Simulation summary

DFT (r2SCAN) run on tetragonal intermetallic Mg₅Pd₄Al in P4/mmm, #123 finished: universal anisotropy index A^U = 4.7
r2SCAN+rVV10 with HSE06 band edges run on orthorhombic tungsten molybdenum sulfide (WMoS₄) in Amm2, #38, Mo self-interstitial (remark: further charges may be stable) finished: charge-state transition level (+2/+1) referenced to the VBM = 0.37 eV
r2SCAN with HSE06 band edges run on PtF4 in Fdd2, Mn on Pt's site, in the growth that favours it most finished: E_form (E_F at midgap) = 0.03 eV
HSE06 + spin-orbit coupling run on orthorhombic tetraindium triselenide (In₄Se₃) in Pnnm, #58, electrons as charge carriers finished: maximum power factor divided by relaxation time at room temperature = 4.7 ×10¹⁰ W/(m K² s), maximum power factor divided by relaxation time at 600 K = 17 ×10¹⁰ W/(m K² s), maximum power factor divided by relaxation time at 900 K = 33 ×10¹⁰ W/(m K² s)